First-principles data

r2SCAN meta-GGA run on Co24Fe7Sb in No. 221 finished: maximum local magnetic moment = 2.97 μ_B, μ_0M_s = 1.99 T, absolute spin polarisation at the Fermi level = 54 %, min(E_non-FM) − EFM = 140 meV per magnetic atom
r2SCAN meta-GGA run on GdHg5 in P-62m finished: maximum local magnetic moment = 7.13 μ_B, μ_0M_s = 0.00 T, absolute spin polarisation at the Fermi level = 0.00 %, min(E_non-FM) − EFM = -15 meV per magnetic atom
r2SCAN meta-GGA run on CaMn3(P2O7)2 in P21/c (remark: the magnetic order is undecided) finished: maximum local magnetic moment = 4.23 μ_B, μ_0M_s = 0.22 T, min(E_non-FM) − EFM = -7 meV per magnetic atom
r2SCAN meta-GGA run on MgPrGe in No. 129 (remark: 4f moments left out) finished: maximum local magnetic moment = 0.30 μ_B, μ_0M_s = 0.13 T, absolute spin polarisation at the Fermi level = 15 %, min(E_non-FM) − EFM = 21 meV per magnetic atom
r2SCAN+U run on Mo16ScY15O48 in No. 8 finished: maximum local magnetic moment = 1.67 μ_B, μ_0M_s = 0.00 T, min(E_non-FM) − EFM = -58 meV per magnetic atom
r2SCAN+U run on Ti3O5 in Cmcm finished: maximum local magnetic moment = 0.69 μ_B, μ_0M_s = 0.00 T, min(E_non-FM) − EFM = -3 meV per magnetic atom
HSE06 hybrid DFT run on V3ZrO9 in No. 9 (remark: the magnetic order is undecided) finished: maximum local magnetic moment = 0.66 μ_B, μ_0M_s = 0.05 T, min(E_non-FM) − EFM = 0.0 meV per magnetic atom
r2SCAN meta-GGA run on Ta2HfUC4 in No. 160 (remark: the magnetic order is undecided) finished: maximum local magnetic moment = 1.10 μ_B, μ_0M_s = 0.16 T, absolute spin polarisation at the Fermi level = 18 %, min(E_non-FM) − EFM = 1 meV per magnetic atom